Simulation summary

CsZnSb in P6$_3$/mmc
functional: r2SCAN+rVV10
magnetization M: 0.0 Bohr magnetons per atom

Cr$_2$SnO$_6$ in P4$_2$/mnm
functional: PBE
magnetization M: 0.4 Bohr magnetons per atom

BiXeF$_9$ in P1
functional: r2SCAN+D4
magnetization M: 0.0 Bohr magnetons per atom

Fe4Co2Ni2C in I4/mmm
functional: r2SCAN
magnetization M: 1.8 Bohr magnetons per atom

ScRu$_2$B$_2$ in I4/mmm
functional: r2SCAN
magnetization M: 0.0 Bohr magnetons per atom

Rb$_4$Tl$_3$In$_3$ in Imm2
functional: r2SCAN+rVV10
magnetization M: 0.0 Bohr magnetons per atom

Au3SBr in R3m
functional: HSE06+D3
magnetization M: 0.0 Bohr magnetons per atom

Mn2Ge in P-3m1
functional: PBE
magnetization M: 0.1 Bohr magnetons per atom